Computed values

Compound & System & Theory & Remark & Mean coordination bond length ⟨Zn–N(amine)⟩ [Å] & Mean bond length from Zn to the ligand's O on N [Å] & Average Zn–O distance to the coordinated water molecules [Å] & Hydrogen-bond number NHB (donor: solute, acceptor: outer waters) & Number of solute–outer water hydrogen bonds with the solute as acceptor \\
\hline
aqueous [Zn(NH2OH)3(H2O)3]²⁺ & octahedral, singlet, ligand bound by 1 O on N and 2 amine N, protonated at O on N ×2 and amine N; ligand, in any protonation state: hydroxylamine & B3LYP-D4/C-PCM with 12 explicit outer waters & a structure keeps a stray imaginary mode & 2.146 & 2.140 & 2.180 & 8 & 4 \\